DFT results

Compound, Symmetry, System, Functional, Remark, Surface energy [J/m²]
ScVGe2Si2 (010) surface, No. 38, thickness t = 3.6 Å, PBE, doubtful: it includes the strain energy of another functional's geometry, 1.44
tantalum(V) oxide (010) surface, No. 65, thickness t = 6.5 Å, PBEsol, -, 0.77